| crystal | system | theory | remark | thermochemical reaction threshold ΔE(0 K) [eV] |
|---|---|---|---|---|
| gas-phase dissociative electron attachment e⁻ + AsMe2(tBu) → AsMe2⁻ + tBu | - | PBE0-D3(BJ)//ωB97X-D3(BJ) | not checked against measurements | 1.73 |
| gas-phase dissociative electron attachment e⁻ + NiMe2(cod) → NiMe2⁻ + cod | cod: 1,5-cyclooctadiene | r2SCAN-D4//ωB97X-D3(BJ) | not checked against measurements | 0.72 |
| the gas-phase dissociative electron attachment e⁻ + CoCp(C2Me2)(CO) → Co(C2Me2)(CO)⁻ + Cp | C2Me2: 2-butyne | r2SCAN-D4//ωB97X-D3(BJ) | not checked against measurements; the double hybrid and the other functionals disagree; a ground state's spin is unsure | 2.21 |
| gas-phase dissociative electron attachment e⁻ + YCl2(NHtBu) → YCl2⁻ + NHtBu | - | r2SCAN-D4//ωB97X-D3(BJ) | not checked against measurements | 2.75 |
| gas-phase dissociative electron attachment e⁻ + Pd(OH)(Me-amd) → Pd(Me-amd) + OH⁻ | Me-amd: N,N'-dimethylacetamidinato | B2GP-PLYP-D3(BJ)//ωB97X-D3(BJ) | not checked against measurements | 1.31 |
| gas-phase dissociative electron attachment e⁻ + Ti(NMe2)3(OSiH3) → Ti(NMe2)3 + SiH3O⁻ | - | PBE0-D3(BJ)//ωB97X-D3(BJ) | not checked against measurements | 2.16 |
| the gas-phase dissociative ionization e⁻ + ScCp2(SiH3) → ScCp2⁺ + SiH3 + 2 e⁻ | - | PBE0-D3(BJ)//ωB97X-D3(BJ) | not checked against measurements | 7.58 |
| gas-phase ion-pair formation e⁻ + Ti(OMe)4(NHMe2) → Ti(OMe)3(NHMe2)⁺ + OCH3⁻ + e⁻ | - | B2GP-PLYP-D3(BJ)//ωB97X-D3(BJ) | not checked against measurements | 7.06 |
| the gas-phase dissociative electron attachment e⁻ + Sn(OH)(iPr-amd) → Sn(iPr-amd)⁻ + OH | iPr-amd: N,N'-diisopropylacetamidinato | r2SCAN-D4//ωB97X-D3(BJ) | not checked against measurements | 3.66 |
| gas-phase dissociative electron attachment e⁻ + NbCl4(NHtBu) → NbCl3(NHtBu) + Cl⁻ | - | B2GP-PLYP-D3(BJ)//ωB97X-D3(BJ) | not checked against measurements | -0.45 |
| gas-phase dissociative ionization e⁻ + LaH(tBu)2 → La(tBu)2⁺ + H + 2 e⁻ | - | r2SCAN-D4//ωB97X-D3(BJ) | not checked against measurements | 7.34 |
| the gas-phase dissociative ionization e⁻ + SeH(NHtBu) → SeH + NHtBu⁺ (rearranged) + 2 e⁻ | - | B2GP-PLYP-D3(BJ)//ωB97X-D3(BJ) | not checked against measurements | 7.13 |
| gas-phase dissociative ionization e⁻ + Ru(NMe2) → Ru + NMe2⁺ (rearranged) + 2 e⁻ | - | B2GP-PLYP-D3(BJ)//ωB97X-D3(BJ) | not checked against measurements; an atom's spin-orbit lowering may be too small | 8.03 |
| gas-phase dissociative electron attachment e⁻ + La(NH2)(NEtMe)2 → La(NEtMe)2 + NH2⁻ | - | ωB97M-V//ωB97X-D3(BJ) | not checked against measurements | 3.45 |
| the gas-phase dissociative electron attachment e⁻ + SbMe2(NEt2) → SbMe(NEt2)⁻ + CH3 | - | B2GP-PLYP-D3(BJ)//ωB97X-D3(BJ) | not checked against measurements | 1.45 |
| loss of neutral TaCl4 on electron ionization of gaseous TaCl4(NiPr2) to leave a rearranged NiPr2⁺ cation and 2 free electrons | - | PBE0-D3(BJ)//ωB97X-D3(BJ) | not checked against measurements | 7.86 |